Compound & Space group & Functional & Phonon-limited electron mean free path at 300 K [nm] & Electron-phonon resistivity ρ_e-ph at T = 300 K [μΩ cm] & experiment \\
\hline
Fe13Ge2 & P-1 & phonons alone in PBEsol, with the spins held in order, at 300 K & 7.1 & 25.48 & - \\
hexagonal Fe3Sn & - & phonons alone in PBEsol, with the spins held in order, at 300 K & 7.7 & 21.07 & - \\
Fe5Ge2 & C2/m & phonons alone in PBEsol, with the spins held in order, at 300 K & 5.3 & 28.57 & - \\
Ge3Mn2Rh & Cmmm & phonons alone in PBEsol, with the spins held in order, at 300 K & 4.3 & 42.31 & - \\
inverse Heusler CoFe2Ga & - & phonons alone in PBEsol, with the spins held in order, at 300 K & 17.83 & 9.58 & - \\
Al4Fe8Y & I4/mmm & phonons alone in PBEsol, with the spins held in order, at 300 K & 3.0 & 66.89 & - \\
hcp cobalt & P63/mmc & phonons alone in PBEsol, with the spins held in order, at 300 K & 56.9 & 2.56 & resistivity = 6.24 μΩ cm (hexagonal, 298 K) \\
Fe13Si2 & P-1 & phonons alone in PBEsol, with the spins held in order, at 300 K & 5.4 & 29.98 & - \\